{"formula": "Cs₂RbKRu₂O₈", "sg": "#164", "xc": "r2SCAN", "volumetric mass density [g/cm3]": 4.08, "decomposition energy (negative if stable) [meV/atom]": 26, "atomization energy per atom [eV/atom]": 4.18}
{"formula": "Li₂TiO₃", "sg": "#15", "xc": "r2SCAN", "volumetric mass density [g/cm3]": 3.54, "atomization energy per atom [eV/atom]": 5.59, "measured": "Li2TiO3 (β, C2/c): density = 3.411 g/cm³ (ceramic, biphasic sample, nominal 90 mol% Li2TiO3 in Li4SiO4, XRD Rietveld refinement)"}
{"formula": "NiFe4O8", "sg": "C2/m", "xc": "r2SCAN+U", "volumetric mass density [g/cm3]": 4.88, "density of states at the Fermi energy [per eV per atom]": 0.207}
{"formula": "LiMnGa₄", "sg": "#131", "xc": "r2SCAN", "volumetric mass density [g/cm3]": 5.93, "decomposition energy (negative if stable) [meV/atom]": 70, "atomization energy per atom [eV/atom]": 2.87, "density of states at the Fermi energy [per eV per atom]": 0.28}
{"formula": "Lu₃O₃(BO₃)", "sg": "#176", "xc": "PBE", "volumetric mass density [g/cm3]": 7.50, "atomization energy per atom [eV/atom]": 6.95}
{"formula": "LuB₃O₆", "sg": "#72", "xc": "r2SCAN", "volumetric mass density [g/cm3]": 5.30, "decomposition energy (negative if stable) [meV/atom]": 31, "atomization energy per atom [eV/atom]": 6.93}
{"formula": "CaNiC2", "sg": "Cc", "xc": "r2SCAN", "volumetric mass density [g/cm3]": 4.09, "decomposition energy (negative if stable) [meV/atom]": -74, "atomization energy per atom [eV/atom]": 5.76}
{"formula": "NaScTe₂", "sg": "#62", "xc": "r2SCAN", "volumetric mass density [g/cm3]": 4.71, "atomization energy per atom [eV/atom]": 3.79}
{"formula": "MgAuCd", "sg": "#189", "xc": "r2SCAN", "volumetric mass density [g/cm3]": 9.49, "decomposition energy (negative if stable) [meV/atom]": 37, "atomization energy per atom [eV/atom]": 2.44, "density of states at the Fermi energy [per eV per atom]": 0.28}
{"formula": "Sr₃Co₂O₆", "sg": "#15", "xc": "r2SCAN+U", "volumetric mass density [g/cm3]": 5.28, "decomposition energy (negative if stable) [meV/atom]": 10}
{"formula": "Lu2O3", "sg": "Pnma", "case": "no spin", "xc": "PBE", "volumetric mass density [g/cm3]": 9.80, "atomization energy per atom [eV/atom]": 6.95, "measured": "Lu2O3 (Ia-3): density = 9.4 g/cm³ (powder)"}
{"formula": "TlAg₂I₃", "sg": "#115", "xc": "r2SCAN+rVV10", "volumetric mass density [g/cm3]": 6.31, "decomposition energy (negative if stable) [meV/atom]": 35, "atomization energy per atom [eV/atom]": 2.57}